DFT results

With r2SCAN+rVV10, we obtain for HgBr<sub>2</sub> in P-3m1, No. 164 a nearest-neighbour Hg–Br distance of 2.82 angstrom.
Calculations on La6RhAl2 in P-62m with r2SCAN meta-GGA yield a nearest-neighbour La–Rh distance of 2.92 angstrom and a nearest-neighbour La–Al distance of 3.35 angstrom.
Calculations on YTaGe in I4/mmm with r2SCAN meta-GGA yield a nearest-neighbour Ta–Ge distance of 2.79 angstrom and a nearest-neighbour Y–Ge distance of 2.95 angstrom.
With r2SCAN meta-GGA, we obtain for Cs<sub>3</sub>Cu<sub>2</sub>HgF<sub>9</sub> in P-3m1, No. 164 a nearest-neighbour Cu–F distance of 2.04 angstrom, a nearest-neighbour Hg–F distance of 2.34 angstrom and a nearest-neighbour Cs–F distance of 3.01 angstrom.
Calculations on Ni<sub>6</sub>Pt<sub>5</sub> in P1, No. 1 with r2SCAN meta-GGA yield a nearest-neighbour Ni–Pt distance of 2.54 angstrom and a distance between nearest nickel atoms of 2.57 angstrom.
Calculations on Sr<sub>8</sub>P<sub>5</sub>H in I-4, No. 82 with r2SCAN+rVV10 yield a nearest-neighbour Sr–P distance of 2.98 angstrom and a nearest-neighbour Sr–H distance of 3.05 angstrom.
Calculations on Rb<sub>3</sub>DyBi<sub>2</sub>S<sub>6</sub> in C2/m, No. 12 with r2SCAN+rVV10 yield a nearest-neighbour Dy–S distance of 2.77 angstrom, a nearest-neighbour Bi–S distance of 2.84 angstrom and a nearest-neighbour Rb–S distance of 3.28 angstrom.
With r2SCAN meta-GGA, we obtain for FeCoB<sub>2</sub> in Pmc2<sub>1</sub>, No. 26 a distance between nearest boron atoms of 1.81 angstrom, a nearest-neighbour Co–B distance of 2.08 angstrom and a nearest-neighbour Fe–B distance of 2.11 angstrom.
With r2SCAN meta-GGA, we obtain for YMn10Fe2 in C2221 a nearest-neighbour Mn–Fe distance of 2.43 angstrom, a distance between nearest manganese atoms of 2.53 angstrom and a nearest-neighbour Y–Mn distance of 3.06 angstrom.
Calculations on Ba<sub>5</sub>LaPd<sub>4</sub> in C2/m, No. 12 with r2SCAN meta-GGA yield a nearest-neighbour La–Pd distance of 3.04 angstrom and a nearest-neighbour Ba–Pd distance of 3.09 angstrom.
With r2SCAN meta-GGA, we obtain for Co<sub>2</sub>ZnGe<sub>2</sub> in Pmmn, No. 59 a nearest-neighbour Co–Ge distance of 2.34 angstrom and a nearest-neighbour Co–Zn distance of 2.44 angstrom.
Calculations on La2SeS2 in Immm with r2SCAN+rVV10 yield a nearest-neighbour La–S distance of 2.86 angstrom and a nearest-neighbour La–Se distance of 3.05 angstrom.
With r2SCAN meta-GGA, we obtain for La3Pt2P4 in C2/m a distance between nearest phosphorus atoms of 2.32 angstrom, a nearest-neighbour Pt–P distance of 2.37 angstrom and a nearest-neighbour La–P distance of 3.09 angstrom.
With r2SCAN+rVV10, we obtain for MnCr2GeTe6 in R3 a nearest-neighbour Cr–Te distance of 2.72 angstrom, a nearest-neighbour Mn–Te distance of 2.73 angstrom and a nearest-neighbour Ge–Te distance of 2.81 angstrom.
With r2SCAN meta-GGA, we obtain for RePO<sub>5</sub> in C2/c, No. 15 a nearest-neighbour P–O distance of 1.50 angstrom and a nearest-neighbour Re–O distance of 1.83 angstrom.
Calculations on C<sub>16</sub>H<sub>14</sub>O<sub>6</sub>Zn in P2<sub>1</sub>, No. 4 with r2SCAN+rVV10 yield a nearest-neighbour H–O distance of 0.98 angstrom, a nearest-neighbour H–C distance of 1.08 angstrom, a nearest-neighbour C–O distance of 1.25 angstrom, a distance between nearest carbon atoms of 1.38 angstrom and a nearest-neighbour Zn–O distance of 1.95 angstrom.
With r2SCAN meta-GGA, we obtain for K<sub>2</sub>LiNbO<sub>4</sub> in P2<sub>1</sub>/c, No. 14 a nearest-neighbour Nb–O distance of 1.84 angstrom, a nearest-neighbour Li–O distance of 1.92 angstrom and a nearest-neighbour K–O distance of 2.55 angstrom.
Calculations on Fr<sub>2</sub>CeCuCl<sub>6</sub> in Fm-3m, No. 225 with r2SCAN+U yield a nearest-neighbour Cu–Cl distance of 2.56 angstrom, a nearest-neighbour Ce–Cl distance of 2.76 angstrom and a nearest-neighbour Fr–Cl distance of 3.77 angstrom.
With r2SCAN meta-GGA, we obtain for Y<sub>3</sub>CrAl<sub>3</sub>Si<sub>2</sub> in P-62m, No. 189 a nearest-neighbour Al–Si distance of 2.68 angstrom, a nearest-neighbour Cr–Al distance of 2.71 angstrom and a nearest-neighbour Y–Cr distance of 2.88 angstrom.
Calculations on K<sub>6</sub>AmO<sub>6</sub> in R-3, No. 148 with r2SCAN meta-GGA yield a nearest-neighbour Am–O distance of 2.11 angstrom and a nearest-neighbour K–O distance of 2.62 angstrom.
Calculations on Mg<sub>14</sub>AlSi in Amm2, No. 38 with r2SCAN meta-GGA yield a nearest-neighbour Mg–Si distance of 2.98 angstrom, a nearest-neighbour Mg–Al distance of 2.99 angstrom and a distance between nearest magnesium atoms of 3.03 angstrom.
Calculations on LaBiPuO2 in I4mm with r2SCAN meta-GGA yield a nearest-neighbour Pu–O distance of 2.32 angstrom, a nearest-neighbour La–O distance of 2.37 angstrom and a nearest-neighbour Bi–Pu distance of 3.59 angstrom.
With r2SCAN+rVV10, we obtain for GaSn2Bi in P4/mmm a nearest-neighbour Ga–Bi distance of 3.28 angstrom and a distance between nearest tin atoms of 3.28 angstrom.
Calculations on Li<sub>3</sub>GaGeO<sub>5</sub> in Pna2<sub>1</sub>, No. 33 with r2SCAN meta-GGA yield a nearest-neighbour Ge–O distance of 1.72 angstrom, a nearest-neighbour Ga–O distance of 1.83 angstrom and a nearest-neighbour Li–O distance of 1.89 angstrom.
Calculations on Ti<sub>4</sub>CoIr<sub>3</sub> in I4/mmm, No. 139 with r2SCAN meta-GGA yield a nearest-neighbour Ti–Ir distance of 2.61 angstrom and a nearest-neighbour Ti–Co distance of 2.65 angstrom.
With r2SCAN+U, we obtain for olivine-type LiCoPO<sub>4</sub> a nearest-neighbour P–O distance of 1.52 angstrom, a nearest-neighbour Co–O distance of 2.06 angstrom and a nearest-neighbour Li–O distance of 2.07 angstrom.
Calculations on C<sub>10</sub>H<sub>9</sub>NO<sub>3</sub>S in P-1, No. 2 with r2SCAN+rVV10 yield a nearest-neighbour C–H distance of 1.08 angstrom, a nearest-neighbour C–O distance of 1.21 angstrom, a distance between nearest carbon atoms of 1.33 angstrom, a nearest-neighbour C–N distance of 1.39 angstrom and a nearest-neighbour O–S distance of 1.44 angstrom.
Calculations on Ca2RhVO6 in P21/c with r2SCAN meta-GGA yield a nearest-neighbour V–O distance of 1.87 angstrom, a nearest-neighbour Rh–O distance of 2.01 angstrom and a nearest-neighbour Ca–O distance of 2.31 angstrom.
Calculations on NpF3 in P63/mmc with r2SCAN+U yield a nearest-neighbour Np–F distance of 2.39 angstrom.
Calculations on Bi2FeInO6 in R3 with r2SCAN+U yield a nearest-neighbour Fe–O distance of 1.98 angstrom, a nearest-neighbour In–O distance of 2.11 angstrom and a nearest-neighbour Bi–O distance of 2.25 angstrom.
Calculations on C<sub>18</sub>H<sub>16</sub>CdN<sub>14</sub>O<sub>2</sub> in P-1, No. 2 with r2SCAN+rVV10 yield a nearest-neighbour O–H distance of 0.98 angstrom, a nearest-neighbour C–H distance of 1.08 angstrom, a distance between nearest nitrogen atoms of 1.30 angstrom, a nearest-neighbour C–N distance of 1.31 angstrom, a distance between nearest carbon atoms of 1.38 angstrom and a nearest-neighbour Cd–N distance of 2.31 angstrom.
Calculations on PdGaTeO<sub>6</sub> in C2/c, No. 15 with r2SCAN meta-GGA yield a nearest-neighbour Te–O distance of 1.90 angstrom, a nearest-neighbour Ga–O distance of 1.94 angstrom and a nearest-neighbour Pd–O distance of 2.06 angstrom.